Calculations on hole carriers in O8P2SnSr (C2/c) with HSE06+SOC yield a thermoelectric power at 600 K and a carrier density of 1e+18 cm⁻³ of 716 μV K⁻¹, a thermoelectric power at 600 K and a carrier density of 1e+19 cm⁻³ of 518 μV K⁻¹, a thermoelectric power at 600 K and a carrier density of 1e+20 cm⁻³ of 323 μV K⁻¹ and a thermoelectric power at 600 K and a carrier density of 1e+21 cm⁻³ of 146 μV K⁻¹.